Computed values

According to HSE, monoclinic Mg4CdZnO6 [Pm, #6] has a maximum zone-centre phonon frequency ω_max of the modelled cell of 690.7 cm⁻¹ and an E_mix (ref. Mg5ZnO6 and Cd5ZnO6, both P-4m2) of 11.27 meV per atom.
According to GGA-PBEsol, MgPtCuGa [F-43m] (remark: without LO-TO splitting) has a highest phonon wavenumber at q = 0 (without LO–TO splitting) of 298 cm⁻¹.
According to PET-OMat-S (machine-learned potential), MnAl5 [P-62m] (+1.5% biaxial strain in the (0001) plane) has a lowest ω_opt(Γ) (< 0 if imaginary) of 143.7 cm⁻¹.
At the mBEEF level, tetragonal LaSb2O4I [P4/mmm, #123] shows a V/N of 18.5 Å3/atom.
At the HSE level, L21 MnCo2Si shows a lowest ω_opt(Γ) (< 0 if imaginary) of 277.8 cm⁻¹.
According to GGA-PBEsol, monoclinic HgBr3 [C2, #5] has a lowest ω_opt(Γ) (< 0 if imaginary) of 13.88 cm⁻¹.
According to PET-OMAD-S (machine-learned potential), In5P3Sb2 [R3m] (remark: without LO-TO splitting) has a highest phonon wavenumber at q = 0 (without LO–TO splitting) of 309 cm⁻¹.
At the GGA-PBEsol level, trigonal Ge6SiC [P3m1, #156] (-1.5% (0001) biaxial strain) (remark: without LO-TO splitting) shows a highest phonon wavenumber at q = 0 (without LO–TO splitting) of 629 cm⁻¹.
According to r²SCAN, MgHgSe2 [P4/mmm] has a density of 7.113 g/cm^3, a mean nearest-neighbour distance of 2.807 angstrom, an average distance between Mg and its 6 nearest neighbours of 2.817 angstrom and an average distance between Hg and its 6 nearest neighbours of 2.817 angstrom.
At the r²SCAN level, A15 V3Ge [Pm-3n] shows a density of states within about 0.2 eV of the Fermi energy of 1.407 states/eV per atom.
According to MACE-MPA-0 (machine-learned potential), Cs3TaS2Se2 [Fmm2] (+1% biaxial strain in the (001) plane) has a lowest ω_opt(Γ) (< 0 if imaginary) of 28.44 cm⁻¹.
At the LAK level, Pb2HfOS3 [Immm] shows a calculated bandgap energy of 1.43 eV.